Compound & Space group & Method & Remark & Enthalpy of formation [eV atom⁻¹] \\
\hline
SrTiIrAl & No. 216 & HSE06 & - & -0.16 \\
MoIr & No. 221 & RPA@r2SCAN & - & 0.31 \\
MgZnMo2As4 & P-3m1 & MACE-MPA-0 (machine-learned potential) & doubtful: it relaxed to a cell whose proportions differ from the given one's by over 8% & -0.21 \\
PbCuPt2O6 & Cmmm & LDA & doubtful & -0.98 \\